* V_O–N complex (2 N in place of 2 O next to the vacancy) near the a-SiO2/a-InGaZnO4 interface in model 2, d_int = 0.4 Å (in a-SiO2, from interface #1): TASK (remark: one site in one model; one charge is only metastable; includes a wider rearrangement of the stack; the same calculation in HSE06 missed its lab check) transition level above valence band of amorphous InGaZnO4 (0/-1) 3.92 eV, transition level above valence band of amorphous InGaZnO4 (0/-2) 2.87 eV